W(110) (clean surface), ordered monolayer of the alkyne C20H38 (R-C≡CH → RCC* + ½ H2, R = octadecyl); optB88-vdW on rev-vdW-DF2 geometries (remark: this kind of calculation missed its lab check); grafting density σ with minimum energy per molecule (σ = 3.54, 4.04 or 4.72): 3.54 molecules/nm²
ZrO2 in non-crystalline form, one H2 molecule, most favorable site in one cell, center to nearest glass atom 2.15 Å before insertion, shortest contact after insertion 1.98 Å for H–O, no thermal motion; r2SCAN+rVV10 (remark: a learned potential made the glass; for the intact gas, which may also react with the glass); net Bader charge on the molecule: -0.03 e; bond distance within the molecule: 0.752 Å; max. atomic displ. (host atoms): 0.17 Å; glass strain energy: 0.10 eV